Computed values

amorphous SiO$_{2}$ with 4.1×10¹⁴ OH/cm², reaction O-[C3H9Si]* + Si(NCO)4 → O-Si(NCO)3* + [C3H9Si]NCO at a full inhibitor layer of (dimethylamino)trimethylsilane (bound by SiMe3(NMe2) + H* → SiC3H9* + C2H7N; 2.8 per nm²), less one molecule per cell,, 1.45 nm² cell / HSE06-D3(BJ)//r2SCAN+rVV10 (remark: not checked against measurements; one patch of a glass that a learned potential made; the slab has a lower form) / transition-state energy relative to the separated reactants: 1.69 eV / reaction barrier from the adsorbed state: 2.61 eV / ΔE, separated reactants → adsorbed products: -0.52 eV / reaction energy from the separated reactants to the separated products: -0.08 eV
clean (0001) surface of ruthenium, reaction AlH3(NMe3) → AlH2(NMe3)* + H* (AlH3(NMe3) = trihydrido(trimethylamine)aluminium) at a full inhibitor layer of butanethiol (bound by BuSH → C4H9S* + ½ H2; 5.7 per nm²), 1.57 nm² cell / optB88-vdW//r2SCAN+rVV10 (remark: not checked against measurements; from a constrained structure, not a true saddle; other bonds change too; the inhibitors move aside, over an unknown barrier; the top may be a constrained point on the way into the layer) / transition-state energy relative to the separated reactants: 2.04 eV / change in transition-state energy due to the inhibitor (inhibited − uninhibited, most favorable site on each): 5.81 eV
clean (111) surface of copper, reaction Ru(tmm)(CO)3 → Ru(CO)3* + tmm* (Ru(tmm)(CO)3 = tricarbonyl(trimethylenemethane)ruthenium) at a full inhibitor layer of isopropanol (bound by iPrOH → C3H7O* + ½ H2; 3.4 per nm²), less one molecule per cell,, 1.48 nm² cell / r2SCAN+rVV10 (remark: not checked against measurements; from a constrained structure, not a true saddle; the inhibitors move aside, over an unknown barrier; the top may be a constrained point on the way into the layer) / transition-state energy relative to the separated reactants: -0.21 eV / change in transition-state energy due to the inhibitor (inhibited − uninhibited, most favorable site on each): 0.33 eV
bare Mo(110), reaction MoF6 → MoF4* + F* + F* at a full inhibitor layer of acetylacetone (enol) (bound by Hacac → C5H7O2* + ½ H2; 3.3 per nm²), 1.54 nm² cell / rev-vdW-DF2//r2SCAN+rVV10 (remark: not checked against measurements; the inhibitors move aside, over an unknown barrier) / transition-state energy relative to the separated reactants: -0.23 eV / ΔE, separated reactants → adsorbed products: -0.65 eV
clean (100)-oriented TiN surface, reaction [C4H10O3Si]H* + RuO4 → [C4H10O3Si]ORuO2(OH)* at a full inhibitor layer of butyltrihydroxysilane (bound by Si(nBu)(OH)3 → SiC4H11O3* + ½ H2; 5.6 per nm²), 1.78 nm² cell / rev-vdW-DF2//r2SCAN+rVV10 (remark: not checked against measurements) / transition-state energy relative to the separated reactants: 0.70 eV / reaction barrier from the adsorbed state: 1.19 eV / ΔE, separated reactants → adsorbed products: -1.24 eV
aminated m-HfO$_{2}$(001) with 3.8 bridging NH$_{2}$/nm² and 3.8 bridging OH/nm², reaction MoF6 → MoF5* + F*, 1.06 nm² cell / r2SCAN+rVV10 (remark: this method missed its lab check on barriers; other bonds change too; the slab has a lower form) / transition-state energy relative to the separated reactants: -1.25 eV
bare W(110), reaction [C3H4F3S]* + Hf(NMe2)4 → NMe2* + [C3H4F3S]Hf(NMe2)3 (Hf(NMe2)4 = tetrakis(dimethylamido)hafnium) at a full inhibitor layer of CF3C2H4SH (bound by CF3C2H4SH → C3H4SF3* + ½ H2; 6.1 per nm²), less one molecule per cell,, 1.48 nm² cell / r2SCAN+rVV10 (remark: not checked against measurements; an inhibitor lifts off the surface, over an unknown barrier; from a constrained structure, not a true saddle; the reference layer relaxed to a lower form) / transition-state energy relative to the separated reactants: 6.45 eV / reaction barrier from the adsorbed state: 7.08 eV